Sr₆AlGaO₂ (space group Fm3̄m) by HSE12 (remark: doubtful: the cell and its end members may not have kept one structure) => mixing energy relative to Sr₃GaO and Sr₃AlO in the Pm3̄m structure 0.222 meV per atom